Simulation summary

Task: estimate the DD-PBE0 on HSE06 geometries result for Cu on In's site in bixbyite In2O3 (Ia-3) (charge 0, spin 1, on the In site with 6 O at a mean 2.18 Å, about S6 symmetry, nucleus: In with 6 O at 2.14 to 2.23 Å, 6.36 Å from the atom with the most spin, mean of 6 alike) (remark: the isotropic part lacks core polarization).
Answer: ¹¹⁵In isotropic hyperfine constant -1.29 MHz and axial component of the ¹¹⁵In hyperfine tensor, (A∥ − a$_{iso}$)/2 0.06 MHz

Task: estimate the PBEsol on HSE06 geometries result for a $\mathrm{Zn_{In}}$ center in monoclinic InGaZnO$_4$ (P2/m) (Ga and Zn ordered in rows, charge +1, spin 1, on the In site with 6 O at a mean 2.19 Å, about Cs symmetry, nucleus: In with 6 O at 2.15 to 2.24 Å, 2.24 Å from the atom with the most spin, mean of 2 alike) (remark: the isotropic part lacks core polarization).
Answer: ¹¹⁵In isotropic hyperfine constant -22.3 MHz and axial component of the ¹¹⁵In hyperfine tensor, (A∥ − a$_{iso}$)/2 -0.36 MHz